Computed values

Q: What does r2SCAN+rVV10 give for Sc(i)^0 in Y2Sc2GaN5 (space group R-3m) (30-atom cell, chemical potentials of the pure elements) (remark: doubtful: the cell, or its vacuum, may be too small for this result)?
A: The ΔEf is 1.56 eV.

Q: What does HSE06 give for the (11-20) surface plane of Ba2Au2SnAs (space group P-6m2) (thickness t = 9.2 Å)?
A: The density of states N(E) averaged over approximately EF ± 0.2 eV is 0.545 states/eV per atom.

Q: What does PBEsol+DMFT give for the (100) surface plane of SrNi2Sb2 (space group P4/nmm) (thickness t = 4.5 Å)?
A: The calculated electronic band gap is 0.00 eV.

Q: What does WC give for Cd(Al) (site 2 of 4) in kyanite (Al2SiO5) (space group P-1) (1 out of 8)?
A: The cell spin magnetic moment is 1 μ_B and the maximum local spin moment is 0.226 μ_B.

Q: What does r2SCAN+rVV10 give for Sb(As) in BaLaNi2As2 (space group P-3m1) (1 out of 8)?
A: The density of states N(E) averaged over approximately EF ± 0.4 eV is 0.607 states/eV per atom.

Q: What does optB86b-vdW give for Fe6Co2PtNi (space group P4mm)?
A: The ΔHf is -0.02 eV/atom.

Q: What does HISS give for the (110) surface of TiRh4Al5 (space group P4/mmm) (6.3 Å film)?
A: The calculated electronic band gap is 0.00 eV.

Q: What does GGA-PBEsol give for S substituting for Se (site 1 of 3) in La8Ge3Se5 (space group R-3m) (1 in 10)?
A: The density of states N(E) averaged over approximately EF ± 0.4 eV is 0.342 states/eV per atom.

Task: estimate the r²SCAN result for La(Rh)^0 in LaRh2Cu4 (space group I4/mmm) (28-atom cell, chemical potentials of the pure elements).
Answer: ΔEf 0.86 eV

Q: What does GGA-PBEsol give for SrLaRh5As2 (space group P4/mmm)?
A: The unit-cell edge length a is 4.184 Å and the lattice parameter c is 9.198 Å.

Q: What does r²SCAN give for As(Ir)^0 in ZrIrAs (space group P31m) (27-atom host supercell)?
A: The density of states N(E) averaged over approximately EF ± 0.4 eV is 0.444 states/eV per atom.

Task: estimate the r²SCAN result for Ta(Co)^0 in a sheet of PdCo2Ta4Se12 (38-atom cell, chemical potentials of the pure elements) (remark: doubtful: it includes the strain energy of another functional's geometry).
Answer: ΔEf 0.06 eV

Task: estimate the HSE03 result for the (101) surface of Mg4IrCu (space group P4/mmm) (9.1 Å film).
Answer: WF 3.08 eV

Q: What does HSE06 give for the (001) surface plane of MgLa3Al (space group Cmcm) (thickness t = 8.2 Å)?
A: The WF is 3.04 eV.

Q: What does r2SCAN+D3(BJ)-ATM+SOC give for a freestanding sheet of ordered InSe0.5S0.5 (space group P63mc) (thickness of 4 layers)?
A: The electron affinity is 4.51 eV.

Task: estimate the PET-OMAD-S (machine-learned potential) result for a neutral Pb vacancy in La5Pb3Sb (space group P63/mcm) (36-atom cell, from the pure elements).
Answer: ΔEf 1.73 eV

Task: estimate the HSE06 result for the (10-10) surface of Cd6Se5Te (space group P31m) (6.5 Å film).
Answer: calculated direct band gap 2.588 eV

Q: What does r²SCAN give for F(B) in AlB2-type HfB2 (1 out of 16)?
A: The unit-cell edge length a is 3.189 Å, the lattice parameter c is 3.483 Å, the average bond length at the dopant site (3 nearest neighbors) is 1.953 Å and the change in average atomic volume is 3.337 %.

Q: What does r²SCAN give for SnGeCSi5 (space group P222)?
A: The density of states N(E) averaged over approximately EF ± 0.4 eV is 0.141 states/eV per atom, the isotropic shear modulus μ (Hill approximation) is 62.22 GPa, the E_Hill is 153.3 GPa, the Hill-averaged Poisson ratio is 0.232, the hardness (Vickers, empirical estimate) is 9.395 GPa and the longitudinal sound velocity vl (polycrystalline) is 6.885 km/s.

Task: estimate the r²SCAN result for Hf12TeS3 (space group P1).
Answer: mean bond length at the S site for 9-fold coordination 2.770 Å

Q: What does r2SCAN+SOC give for Au3Ag7In2 (space group P2/m)?
A: The density of states N(E) averaged over approximately EF ± 0.4 eV is 0.301 states/eV per atom.

Q: What does TASK give for a neutral H vacancy in H2MnSeO5 (space group C2/c) (36-atom cell) (remark: not the ground state)?
A: The cell spin magnetic moment is 19 μ_B and the maximum local spin moment is 4.638 μ_B.

Task: estimate the r2SCAN+SOC result for the (0001) surface plane of Pd2Ag7 (space group P-31m) (thickness t = 6.9 Å) (remark: doubtful: it includes the strain energy of another functional's geometry).
Answer: specific surface energy 0.95 J m-2

Q: What does r²SCAN give for the (11-20) surface of RbKAg2Te2 (space group P-3m1) (11.8 Å film)?
A: The calculated direct band gap is 1.679 eV.